Within r2SCAN, ScRuRhAl [Pmmm, no. 47] is found to have a plasma energy of 5.37 eV, a root mean square (RMS) electron velocity on the Fermi surface of 6.55 ×10⁵ m/s, a ρ0 × λ of 11.6 ×10⁻¹⁶ Ω m², a minimum plasma energy ħω_p of 5.15 eV, a largest intraband plasma frequency of 5.47 eV and a resistivity–mean free path product along the best axis of 10.5 ×10⁻¹⁶ Ω m².

Ti4Co3 [R-3, no. 148] was studied in r2SCAN, where its plasma energy equals 2.55 eV, its root mean square (RMS) electron velocity on the Fermi surface equals 2.16 ×10⁵ m/s, its ρ0 × λ equals 18.7 ×10⁻¹⁶ Ω m², its minimum plasma energy ħω_p equals 2.49 eV, its largest intraband plasma frequency equals 2.66 eV and its resistivity–mean free path product along the best axis equals 17.3 ×10⁻¹⁶ Ω m².

CaPt5Sn2 [Immm] was studied in r2SCAN, where its plasma energy equals 3.71 eV, its root mean square (RMS) electron velocity on the Fermi surface equals 5.49 ×10⁵ m/s, its ρ0 × λ equals 22.4 ×10⁻¹⁶ Ω m², its minimum plasma energy ħω_p equals 2.69 eV, its largest intraband plasma frequency equals 4.89 eV and its resistivity–mean free path product along the best axis equals 12.9 ×10⁻¹⁶ Ω m².

Within r2SCAN+rVV10, Sn4SeS5 [C2/m, no. 12] is found to have a plasma energy of 2.87 eV, a root mean square (RMS) electron velocity on the Fermi surface of 5.53 ×10⁵ m/s, a ρ0 × λ of 36.4 ×10⁻¹⁶ Ω m², a minimum plasma energy ħω_p of 1.12 eV, a largest intraband plasma frequency of 3.84 eV and a resistivity–mean free path product along the best axis of 21.0 ×10⁻¹⁶ Ω m².